Simulation summary

r²SCAN+rVV10 predicts that a surface Al atom (bonded to 3 O, and to F of the adsorbate; 0.2 Å above the adsorbate-free surface's top heavy atom) beside intact adsorbed CHF3 on Al$_2$O$_3$(0001) (α phase, clean surface) (coverage 0.73 per nm²) has a minimum Al–O bond length of 1.70 angstrom, a d$_{max}$(Al–O) of 1.71 angstrom and a r(Al_surf–F_ads) of 1.94 angstrom.